Computed values

Crystal & Case & Theory & Remark & Net Hf growth per cycle (100 °C) [atoms/nm²] & Net N growth per cycle (100 °C) [atoms/nm²] & Net Hf growth per cycle (200 °C) [atoms/nm²] & Net N growth per cycle (200 °C) [atoms/nm²] \\
\hline
thermal ALD cycle HfF$_{4}$ → purge → NH$_{3}$ → purge for HfN on the Hf/N-terminated (100) surface of HfN & doses: 10 Pa for 2 s then 100 Pa for 10 s, with 5 s purges & a mean-field microkinetic model on rev-vdW-DF2 (worse than guessing on published processes) & this model missed its lab check; the model lacks some of a nitride's states, so a lack of growth may be false; saturation is unsure, as dense layers rebuild the surface; no growth of HfN; that may be false, as this functional puts deposition too far uphill; growth may be false, as a reactant would probably just condense & 0.00 & 0.00 & 0.00 & 0.00 \\